Computed values

formula  space group  theory  remark  ΔE_f [eV/atom]
MgZnCd3Te5  P1  DFT-PBEsol  -  -0.47
CaCu2  Imma  DFT (LDA)  doubtful: it includes the strain energy of another functional's geometry  -0.11
Pb3Sn2Se2Te3  R3m  BLYP  doubtful: it includes the strain energy of another functional's geometry  -0.46
Zn2Ga3AlO8  R-3m  SevenNet-0 (machine-learned potential)  -  -2.02
Au2ZnIn2Se4S  Cm  PET-OMat-S (machine-learned potential)  -  -0.38
tin sesquiselenide (Sn2Se3)  R-3m  DFT (r2SCAN)  doubtful: it includes the strain energy of another functional's geometry  -0.40
PtIn4  Pm-3m  hybrid DFT (HSE06)  doubtful: it includes the strain energy of another functional's geometry  -0.20
CaMgCu  I4mm  TM  -  0.04
Mg3GeN  Pm-3m  DFT (r2SCAN)  -  -0.55
BAl3N2P2  P3m1  RPA@r2SCAN  -  -0.40
ScAgSSe  R-3m  MACE-MPA-0 (machine-learned potential)  -  -1.07
TaV2N  C2/m  hybrid DFT (HSE06)  -  -0.86
La2TeH4  R-3m  hybrid DFT (HSE06)  -  -1.02
VTaCN  P-6m2  DFT (r2SCAN)  -  -0.82
Nb2PtAl3  Cmmm  PET-OMat-S (machine-learned potential)  -  -0.57
SrInGeH  P3m1  DFT (r2SCAN)  -  -0.50